{"compound": "SrPb2I2Br4", "space_group": "Pm", "method": "vdW-DF2", "remark": "doubtful: it includes the strain energy of another functional's geometry", "E_mix (ref. SrPb2Br6 and SrPb2I6, both R-3m) [meV atom⁻¹]": 12.71}